r²SCAN+rVV10 predicts that CsCl-type RbI (space group Pm-3m) has a mean Bader basin volume (Rb) of 29.6 Å³ and a mean Bader basin volume (I) of 53.8 Å³.
r²SCAN gives the barium tantalum vanadium sulfide Ba2TaVS6 (space group C2/m) a volume of 23 Å³ per atom.